Q: What does PET-OMAD-S (machine-learned potential) give for tetragonal BaWO4 (uniaxial strain ε = -1.2% along [001])?
A: The mean atomic volume is 16.5 Å³/atom.

Task: estimate the SevenNet-0 (machine-learned potential) result for Mo2VN in P63/mmc.
Answer: mean atomic volume 12.5 Å³/atom